DFT results

[PBEsol] WRuSi (space group F-43m): bulk modulus B = 243 GPa